Calculated properties

## MgZnSi2P4 in I-4
DFT (r2SCAN) results
density: 2.822 g/cm³
mean nearest-neighbor separation: 2.299 Å
cell parameter a: 5.520 Å
cell length c: 10.42 Å
average distance from Mg to its 4 nearest neighbors: 2.495 Å
average distance from Zn to its 4 nearest neighbors: 2.401 Å

## ZrMoSi in Pnma, orthorhombic
DFT (r2SCAN) results
density: 7.061 g/cm³
mean nearest-neighbor separation: 2.600 Å
cell parameter a: 6.980 Å
b-axis lattice constant: 3.530 Å
cell length c: 8.218 Å
average distance from the Mo site to its 4 nearest neighbors: 2.593 Å

## Sn4Ge7Pb in P3m1
DFT (PBEsol) results
density: 5.871 g/cm³
mean nearest-neighbor separation: 2.597 Å
cell parameter a: 4.272 Å
cell length c: 21.31 Å
average distance from the Pb site to its 4 nearest neighbors: 2.696 Å

## RuPdZn2 in P4/mmm, tetragonal
DFT (r2SCAN) results
density: 10.34 g/cm³
mean nearest-neighbor separation: 2.604 Å
cell parameter a: 4.248 Å
cell length c: 3.012 Å
average distance from the Ru site to its 8 nearest neighbors: 2.604 Å

## KTO (KTaO3) in R-3, rhombohedral
DFT (PBEsol) results
density: 5.880 g/cm³
mean nearest-neighbor separation: 2.079 Å
cell parameter a: 5.438 Å
cell length c: 17.73 Å
minimum nearest-neighbour distance for Ta: 1.942 Å
experimental value: KTaO3 (cubic perovskite, Pm-3m): density = 7.012 g/cm³

## Nb in Im-3m, +1% biaxial strain in the (001) plane
DFT (r2SCAN) results
density: 8.495 g/cm³
mean nearest-neighbor separation: 2.868 Å
minimum distance from Nb to its nearest neighbors: 2.868 Å
maximum distance from Nb to its first-shell neighbors: 2.868 Å
relative change in the (001) interplanar spacing: -1.105 %
experimental value: unstrained Nb (Im-3m): density = 8.57 g/cm³ (at STP)

## NaC2Se2 in C2/m, monoclinic
DFT (PBEsol) results
density: 2.785 g/cm³
mean nearest-neighbor separation: 1.913 Å
cell parameter a: 14.32 Å
b-axis lattice constant: 8.154 Å
cell length c: 4.369 Å
conventional-cell β: 106.7 deg

## Ca2Mg2SiGe in Pmc21, orthorhombic
DFT (PBEsol) results
density: 2.822 g/cm³
mean nearest-neighbor separation: 2.845 Å
cell parameter a: 4.406 Å
b-axis lattice constant: 8.274 Å
cell length c: 7.407 Å
average distance from the Ca site to its 16 nearest neighbors: 3.447 Å

## AlSb3S2Se4 in Cm
hybrid DFT (HSE06) results
density: 3.363 g/cm³
mean nearest-neighbor separation: 2.387 Å
cell parameter a: 13.04 Å
cell length c: 8.458 Å
conventional-cell β: 111.0 deg
average distance from the Sb site to its 4 nearest neighbors: 2.736 Å

## Ba2CrTeO6 in Fm-3m, cubic
DFT (r2SCAN) results
density: 6.732 g/cm³
cell parameter a: 8.158 Å

## BFO (BiFeO3) in R-3c, rhombohedral
DFT (r2SCAN) results
density: 8.630 g/cm³
mean nearest-neighbor separation: 2.078 Å
cell parameter a: 5.602 Å
cell length c: 13.29 Å
average distance from Bi to its 9 nearest neighbors: 2.628 Å
experimental value: BiFeO3 (R3c): density = 8.4 g/cm³

## TaSi4C5 in P3m1
DFT (r2SCAN) results
density: 5.267 g/cm³
mean nearest-neighbor separation: 1.912 Å
cell parameter a: 3.137 Å
cell length c: 13.07 Å
average distance from the Ta site to its 4 nearest neighbors: 2.061 Å

## LiFeZrSnO6 in R3, rhombohedral
hybrid DFT (HSE06) results
remark: not the ground state
density: 5.442 g/cm³
mean nearest-neighbor separation: 2.020 Å
cell parameter a: 5.291 Å
cell length c: 13.92 Å
average distance from Sn to its 6 nearest neighbors: 2.073 Å
average distance from Zr to its 6 nearest neighbors: 2.106 Å

## InSn2 in Pnnm, orthorhombic
DFT (PBEsol) results
density: 6.630 g/cm³
mean nearest-neighbor separation: 2.937 Å
cell parameter a: 4.901 Å
b-axis lattice constant: 7.712 Å
cell length c: 4.668 Å
average distance from the In site to its 6 nearest neighbors: 2.950 Å

## Ag2CuPS4 in I-4, tetragonal
DFT (r2SCAN) results
density: 4.568 g/cm³
mean nearest-neighbor separation: 2.222 Å
cell parameter a: 5.645 Å
cell length c: 10.01 Å
average distance from the P site to its 4 nearest neighbors: 2.072 Å

## ZnHg4SSeTe3 in Cm, monoclinic
DFT (r2SCAN) results
density: 7.408 g/cm³
mean nearest-neighbor separation: 2.622 Å
cell parameter a: 14.71 Å
b-axis lattice constant: 4.406 Å
cell length c: 10.86 Å
conventional-cell β: 119.8 deg